Computed values

The (11-20) surface of 1T-PdSe2 (P-3m1) (3.8 Å film) was studied in PET-OMat-S (machine-learned potential), where its surface energy equals 0.34 J/m². a (110)-oriented tetragonal MgSc₃Fe₂ surface (P4/mmm) (6.6-Å-thick slab) was studied in HSE06 hybrid DFT, where its theoretical band gap E_g equals 0.00 eV. The (100) surface of In5PAs3Sb (Imm2) (8.7 Å film) was studied in r2SCAN meta-GGA, where its nearest-neighbor distance averaged over all atoms equals 2.624 Å, its vertical distance between the film's topmost and bottommost nuclei equals 7.313 Å and its minimum distance between any two atoms equals 2.528 Å. a (001)-oriented orthorhombic Ti₅VIr₆ surface (Immm) (6.1-Å-thick slab) was studied in r2SCAN meta-GGA, where its workfunction equals 4.44 eV. Within r2SCAN meta-GGA, a (010)-oriented orthorhombic AgHgSI surface (P2₁2₁2₁) (3.8-Å-thick slab) is found to have a CBM depth below vacuum of 3.45 eV. a (100)-oriented tetragonal Pd₇CuAs₂ surface (I4/mmm) (7.9-Å-thick slab) was studied in HSEsol, where its theoretical band gap E_g equals 0.00 eV. Within r2SCAN meta-GGA, the (010) surface of LaAsP (P21/c) (13.4 Å film) is found to have a surface energy of 0.80 J/m². A two-dimensional structure of triclinic Be₂H₃BO₅ (P1) (1 monolayer) was studied in HSE06+D3(BJ), where its theoretical band gap E_g equals 4.67 eV.